Calculated properties

Task: estimate the r2SCAN on r2SCAN+rVV10 geometries result for an F atom (bonded to B; accepting an H bond from O; one of 3 alike) of intact adsorbed BF3 on OH-terminated amorphous Al2O3 (7.2 OH nm⁻²) (coverage = 0.90/nm2) (remark: one small patch, and a learned potential made the glass; the surface is metastable, as it has a lower form; a bond of the surface opens).
Answer: ground-state Bader charge of F -0.85 e, QTAIM charge of F in the presence of the core hole, including the hole's charge -0.01 e, core-hole-induced increase in the adsorbate's Bader electron count (overestimates CT) 0.10 and full span of initial-state F 1s XPS shifts within the set of like atoms (highest − lowest) 0.46 eV

Task: estimate the r2SCAN result for one F atom captured by the Al monovacancy in IrAl (Pm-3m) (fluorine with 8 Ir and 6 Al in its coordination shell) (remark: the real crystal is probably full of vacancies, unlike this ideal one).
Answer: q_Bader(F) -0.73 e and V_Bader(F) 9.2 Å3

Q: What does r2SCAN on r2SCAN+rVV10 geometries give for an F atom (bonded to C; one of 2 alike) of intact adsorbed CF2 on bare NiAl (110) substrate (coverage = 1.08/nm2) (remark: at best metastable, as a reacted form is lower)?
A: The ground-state Bader charge of F is -0.68 e, the QTAIM charge of F in the presence of the core hole, including the hole's charge is 0.01 e and the core-hole-induced increase in the adsorbate's Bader electron count (overestimates CT) is 0.79.

Task: estimate the r2SCAN on r2SCAN+rVV10 geometries result for an F atom (bonded to Mo; F-Mo 1.87 Å) of intact adsorbed MoF6 on Rh(111) (clean surface) (coverage = 1.01/nm2) (remark: a charge-transfer final state, so the main line may lie higher).
Answer: QTAIM charge of F in the presence of the core hole, including the hole's charge 0.03 e and core-hole-induced increase in the adsorbate's Bader electron count (overestimates CT) 0.85